We ran r²SCAN on Sb1 Ti5 (Cmmm) and found that its elastic constant C44 is 72.7 GPa, its elastic constant C55 is 106 GPa and its elastic constant C66 is 58.3 GPa.
When Bi3 Nd5 (P6₃/mcm) is calculated with r2SCAN+rVV10, the elastic constant C11 is 111 GPa, the elastic constant C12 is 51.0 GPa, the elastic constant C13 is 31.4 GPa, the elastic constant C33 is 103 GPa and the elastic constant C44 is 31.5 GPa.
When Ba2 S3 Y1 (C2/m) is calculated with r2SCAN+rVV10, the elastic constant C11 is 106 GPa, the elastic constant C12 is 31.7 GPa, the elastic constant C13 is 44.6 GPa, the elastic constant C22 is 106 GPa, the elastic constant C23 is 44.5 GPa and the elastic constant C33 is 97.1 GPa.
When Al1 Ge2 Sr2 (C2/m) is calculated with r²SCAN, the elastic constant C11 is 69.9 GPa, the elastic constant C12 is 20.5 GPa, the elastic constant C13 is 26.3 GPa, the elastic constant C22 is 80.4 GPa, the elastic constant C23 is 34.0 GPa and the elastic constant C33 is 72.2 GPa.
We ran r²SCAN on Au1 P2 (Cmmm) and found that its elastic constant C44 is 9.7 GPa, its elastic constant C55 is 10.8 GPa and its elastic constant C66 is 5.7 GPa.
We ran r²SCAN on indium fluoride (Pnma) and found that its elastic constant C11 is 54.4 GPa, its elastic constant C12 is -5.7 GPa, its elastic constant C13 is 20.2 GPa, its elastic constant C22 is 96.6 GPa, its elastic constant C23 is -17.8 GPa and its elastic constant C33 is 33.9 GPa.
We ran r2SCAN+rVV10 on K2 Te3 Zr1 (P2₁/c) and found that its elastic constant C11 is 18.9 GPa, its elastic constant C12 is 16.2 GPa, its elastic constant C13 is 16.0 GPa, its elastic constant C22 is 31.5 GPa, its elastic constant C23 is 9.2 GPa and its elastic constant C33 is 40.4 GPa.
When Sr2Pd5In4 (Fmmm) is calculated with r²SCAN, the elastic constant C44 is 16.5 GPa, the elastic constant C55 is 40.0 GPa and the elastic constant C66 is 21.0 GPa.